DFT results

Task: estimate the DFT-LDA result for NiSn [Pm-3m].
Answer: D(E) averaged from about 0.2 eV below to about 0.2 eV above EF 0.532 states/eV per atom and average vF 6.143 10⁵ m/s

Q: What does HISS give for Al2CoY [Cmcm] (+1.5% uniaxial strain parallel to [100])?
A: The D(E) averaged from about 0.2 eV below to about 0.2 eV above EF is 0.473 states/eV per atom, the strain energy Es is 1.550 meV/atom and the longitudinal stress in uniaxial tension (+) or compression (−) is 2.038 GPa.